crystal, case, theory, remark, spacing between cation layers 1 and 2 (counted from the polarization's positive face) [Å], spacing between cation layers 2 and 3 (counted from the polarization's positive face) [Å], spacing between cation layers 3 and 4 (counted from the polarization's positive face) [Å], spacing between cation layers 4 and 5 (counted from the polarization's positive face) [Å], spacing between cation layers 5 and 6 (counted from the polarization's positive face) [Å], spacing between cation layers 6 and 7 (counted from the polarization's positive face) [Å]
a free-standing (011) film of 8 cation layers cut from polar orthorhombic (Pca21) ZrO2, "polar axis c, in-plane lattice relaxed, with areas as cut, bare, faces named by its polarization as cut", r²SCAN+rVV10, "not checked against measurements; the film left that phase as it relaxed, and what it became depends on the search", 1.095, 2.612, 1.226, 2.539, 1.226, 2.611